First-principles data

Task: estimate the r2SCAN result for CaMgZnAl [F-43m, No. 216].
Answer: formation energy -0.15 eV per atom

Q: What does PBEsol give for CaPb2Te3 [Immm] (remark: doubtful: it relaxed to a cell whose proportions differ from the given one's by over 8%)?
A: The static dielectric constant is 55.1.

Task: estimate the HSE03 result for Si4GeC3 [P-43m, No. 215] (+0.8% biaxial strain in the (001) plane).
Answer: volume 12.8 Å³ per atom

Q: What does PET-OMAD-S (machine-learned potential) give for ZrGe2CuN [P4/mmm, No. 123]?
A: The lowest optical phonon at the zone centre (negative if imaginary) is -325.5 cm⁻¹.